{"compound": "Si(111) covered by 1 ML H (one per top Si atom)", "system": "etch step (*Si)SiF3 + H2O(g) → *SiH + SiF3(OH)(g) (H2O breaking the last Si-Si back bond), 1.15 nm² cell", "method": "HSE06-D3(BJ)//r2SCAN+rVV10", "remark": "not checked against measurements", "adsorption energy before reaction (negative if bound) [eV]": -0.18, "reaction energy (from the separated reactants to the separated products) [eV]": -0.66, "reaction energy (from the separated reactants to the adsorbed products, before desorption) [eV]": -0.94, "desorption energy of the gaseous product [eV]": 0.27}
{"compound": "a-SiO2 (4.1 OH/nm²)", "system": "reaction O-H* + WF6 → O-WF5* + HF (first ligand exchange), 1.45 nm² cell", "method": "HSE06-D3(BJ)//r2SCAN+rVV10", "remark": "not checked against measurements; one patch of a glass that a learned potential made", "adsorption energy before reaction (negative if bound) [eV]": -0.65, "reaction energy (from the separated reactants to the separated products) [eV]": 0.04, "reaction energy (from the separated reactants to the separated products, at the best site found) [eV]": -0.41, "reaction energy (from the separated reactants to the adsorbed products, before desorption) [eV]": -0.41, "desorption energy of the gaseous product [eV]": 0.46}
{"compound": "(2×1) Si0.5Ge0.5(100) with one hydrogen atom chemisorbed on each atom of the surface dimers", "system": "etch step (*Ge)2(*SiH)Ge(OH) + H2O(g) → (*Ge)(*SiH)Ge(OH)2 + *GeH (H2O breaking the Ge-Ge back bond), 1.22 nm² cell", "method": "HSE06-D3(BJ)//r2SCAN+rVV10", "remark": "not checked against measurements; one random arrangement of the alloy", "adsorption energy before reaction (negative if bound) [eV]": -0.45, "reaction energy (from the separated reactants to the product) [eV]": 0.50}